## W(110) (clean surface), Mo(CO)6 adsorbed on a full inhibitor layer of trimethoxy(phenyl)silane (bound by SiPh(OMe)3 → SiC9H13O3* + ½ H2; 1.3 per nm²), less one molecule per cell,, 1.48 nm² periodic slab model
transition-state theory on rev-vdW-DF2//r2SCAN+rVV10 results
remark: not checked against measurements; the adsorbed molecule has taken so much charge that it has all but reacted; with estimated vibrations
molecular desorption activation energy from the local Arrhenius slope at 250 °C: 4.61 eV
log10 of the rate coefficient for molecular desorption in s⁻¹ at 150 °C: -35.5
log10 of the rate coefficient for molecular desorption in s⁻¹ at 250 °C: -24.9
log10 of the rate coefficient for molecular desorption in s⁻¹ at 350 °C: -17.8

## disordered RuO2 layer on Ru(0001), with 3.8 OH per nm² (a model of ruthenium's native oxide), H2O adsorbed on a full inhibitor layer of butanethiol (bound by BuSH + OH* → C4H9S* + H2O; 3.8 per nm²), 1.57 nm² cell
transition-state theory on r2SCAN+rVV10 results
remark: this method missed its lab check on layers' densities and losses; its electronic state is in doubt; one patch of a glass that a learned potential made
molecular desorption activation energy from the local Arrhenius slope at 250 °C: 0.87 eV
log10 of the pre-exponential for desorption of the adsorbed molecule without reaction, in s⁻¹, at 250 °C: 17.3
log10 of the rate coefficient for molecular desorption in s⁻¹ at 150 °C: 6.9
log10 of the rate coefficient for molecular desorption in s⁻¹ at 250 °C: 8.9
log10 of the rate coefficient for molecular desorption in s⁻¹ at 350 °C: 10.2
log10 of the rate coefficient for molecular desorption in s⁻¹ at 450 °C: 11.2

## bare Ru(0001), RuO4 adsorbed on a full inhibitor layer of 1-hexyne (bound by BuCCH → C6H9* + ½ H2; 6.3 per nm²), less one molecule per cell,, 1.57 nm² cell
transition-state theory on r2SCAN+rVV10 results
remark: not checked against measurements; it binds more strongly between the inhibitors; the adsorbed precursor is ionized, so this holds only at about one per cell; with estimated vibrations
molecular desorption activation energy from the local Arrhenius slope at 250 °C: 0.72 eV
log10 of the pre-exponential for desorption of the adsorbed molecule without reaction, in s⁻¹, at 250 °C: 15.4
log10 of the rate coefficient for molecular desorption in s⁻¹ at 150 °C: 6.8
log10 of the rate coefficient for molecular desorption in s⁻¹ at 250 °C: 8.4
log10 of the rate coefficient for molecular desorption in s⁻¹ at 350 °C: 9.5

## amorphous Si3N4 with 4.3×10¹⁴ cm⁻² NH2 and 4.3×10¹⁴ cm⁻² NH, bis(ethylcyclopentadienyl)ruthenium adsorbed on a full inhibitor layer of 1,2-ethanedithiol (bound by ethanedithiol + NH2* → C2H5S2* + NH3; 3.4 per nm²), less one molecule per cell,, 1.16 nm² periodic slab model
transition-state theory on ωB97M-V//r2SCAN+rVV10 results
remark: not checked against measurements; one patch of a glass that a learned potential made; the reference layer relaxed to a lower form; the slab has a lower form; with estimated vibrations
molecular desorption activation energy from the local Arrhenius slope at 250 °C: 0.85 eV
log10 of the rate coefficient for molecular desorption in s⁻¹ at 150 °C: 8.1
log10 of the rate coefficient for molecular desorption in s⁻¹ at 250 °C: 10.0
log10 of the rate coefficient for molecular desorption in s⁻¹ at 350 °C: 11.3